[PET-OMat-S (machine-learned potential)] CuPt-ordered InGaSb2 (R3m), -1% uniaxial strain along [11-20]: lowest zone-center optical phonon frequency (negative if imaginary) = 30.81 cm-1
[GGA-PBE] ordered CdS0.5Se0.5 (P3m1, No. 156): lowest zone-center optical phonon frequency (negative if imaginary) = 38.57 cm-1
[Tersoff (force field)] 4H-Ge, +3% biaxial strain parallel to (10-10), zero out-of-plane strain: lowest zone-center optical phonon frequency (negative if imaginary) = 73.88 cm-1
[MACE-MPA-0 (machine-learned potential)] InScO3 (Pm-3m, No. 221): lowest zone-center optical phonon frequency (negative if imaginary) = -228.3 cm-1
[BLYP] GaP (P63mc, No. 186), in the unit cell of InP: lowest zone-center optical phonon frequency (negative if imaginary) = 78.20 cm-1
[GFN1-xTB (tight binding)] Ge3C (Pmn21, No. 31): lowest zone-center optical phonon frequency (negative if imaginary) = 51.79 cm-1
[PET-MAD-S 1.6 (machine-learned potential)] Sn2Cu3Li (P-3m1, No. 164): lowest zone-center optical phonon frequency (negative if imaginary) = 42.58 cm-1
[GGA-PBE] antifluorite PbMg2, ε_[110] = +1%, uniaxial: lowest zone-center optical phonon frequency (negative if imaginary) = 160.7 cm-1
[MACE-MPA-0 (machine-learned potential)] cuprite (Cu2O), uniaxial strain ∥ [110]: +4.5%, transverse dimensions constant: lowest zone-center optical phonon frequency (negative if imaginary) = 52.91 cm-1
[MACE-MPA-0 (machine-learned potential)] Ta2Mg4Se9 (P-3c1, No. 165): lowest zone-center optical phonon frequency (negative if imaginary) = 27.22 cm-1
[SevenNet-l3i5+D3(BJ) (machine-learned potential)] wurtzite GaAs (P63mc): lowest zone-center optical phonon frequency (negative if imaginary) = 58.92 cm-1
[r²SCAN] AuCu3-type Sn3La, uniaxial strain ∥ [001]: +2.25%, transverse dimensions constant: lowest zone-center optical phonon frequency (negative if imaginary) = 29.33 cm-1
[PBE+D3(BJ)] BiLiO2 (P4mm, No. 99), biaxial ε_∥ = +1.5%, (100) plane: lowest zone-center optical phonon frequency (negative if imaginary) = 214.7 cm-1, mean electronic dielectric constant ε_∞ = 6.431, directionally averaged long-wavelength refractive index = 2.536
[GGA-PBEsol] ZrNbMo2 (P2/m): lowest zone-center optical phonon frequency (negative if imaginary) = 137.2 cm-1
[GGA-PBE] ordered Ba0.5Sr0.5TiO3 (P4/mmm, No. 123): lowest zone-center optical phonon frequency (negative if imaginary) = -184.7 cm-1, mean electronic dielectric constant ε_∞ = 6.544, directionally averaged long-wavelength refractive index = 2.558; vs experiment: Ba0.5Sr0.5TiO3 (alloy, Pm-3m): electronic permittivity 5.37 (298 K, square of refractive index, film deposited at 0% OMR, refractive index squared), refractive index 2.37 (film, at 600 nm, 298 K)
[vdW-DF-cx] MoRu (P-6m2): lowest zone-center optical phonon frequency (negative if imaginary) = 136.2 cm-1
[PBE+D3(BJ)] NiTa2S5 (Cmcm, No. 63), biaxial ε_∥ = +1%, (010) plane (remark: doubtful: the k-mesh, or the interpolation on it, may be too coarse): lowest zone-center optical phonon frequency (negative if imaginary) = -180.7 cm-1
[PW91] Na3P (Fm-3m, No. 225): lowest zone-center optical phonon frequency (negative if imaginary) = 113.8 cm-1
[SevenNet-0 (machine-learned potential)] Cr4C3N (Pm-3m, No. 221) (remark: not the ground state): lowest zone-center optical phonon frequency (negative if imaginary) = -111.1 cm-1
[r²SCAN] 1H-AlCaSi (P-6m2, No. 187): lowest zone-center optical phonon frequency (negative if imaginary) = 116.0 cm-1
[RPBE] TiCdCl6, 2D form: lowest zone-center optical phonon frequency (negative if imaginary) = 38.96 cm-1
[Stillinger-Weber (force field)] ordered Cd0.5Hg0.5S0.5Se0.5 (P3m1, No. 156), biaxial ε_∥ = -2%, (0001) plane: lowest zone-center optical phonon frequency (negative if imaginary) = 64.92 cm-1
[DFT-LDA] ZnHgCdS3 (P3m1, No. 156), biaxial ε_∥ = -3.6%, (0001) plane: lowest zone-center optical phonon frequency (negative if imaginary) = 26.28 cm-1
[PET-OMat-S (machine-learned potential)] NbTaTiN3 (Imm2, No. 44): lowest zone-center optical phonon frequency (negative if imaginary) = -80.24 cm-1
[GGA-PBEsol] WC-type MoN (P-6m2): lowest zone-center optical phonon frequency (negative if imaginary) = 506.2 cm-1
[GGA-PBE] PbCdTi2 (Pmmm, No. 47), +1.5% biaxial strain parallel to (001), zero out-of-plane strain: lowest zone-center optical phonon frequency (negative if imaginary) = 60.44 cm-1
[GGA-PBEsol] C15 YIr2 (Fd-3m): lowest zone-center optical phonon frequency (negative if imaginary) = 55.00 cm-1
[PET-OMat-S (machine-learned potential)] Sn2ZnNi (P-3m1, No. 164): lowest zone-center optical phonon frequency (negative if imaginary) = 98.73 cm-1
[SevenNet-l3i5 (machine-learned potential)] Hf2Pb3C3Sn2 (R3m, No. 160): lowest zone-center optical phonon frequency (negative if imaginary) = -46.01 cm-1
[SevenNet-l3i5 (machine-learned potential)] Al2W3Hf3C4 (P3m1, No. 156): lowest zone-center optical phonon frequency (negative if imaginary) = 24.78 cm-1
[revPBE] Al2Ru (P-3m1): lowest zone-center optical phonon frequency (negative if imaginary) = 165.9 cm-1
[GGA-PBE] GeSi2N4 (R3m), -3% uniaxial strain along [0001]: lowest zone-center optical phonon frequency (negative if imaginary) = 215.5 cm-1, mean electronic dielectric constant ε_∞ = 5.739